Computed values

* MoO(C6H6) adsorbed on Mo(321): rev-vdW-DF2 q_Bader(ads) -1.91 e, Δφ on adsorption at 1.11 nm² per adsorbate -0.48 eV, largest harmonic frequency of the adsorbed species 3070 cm-1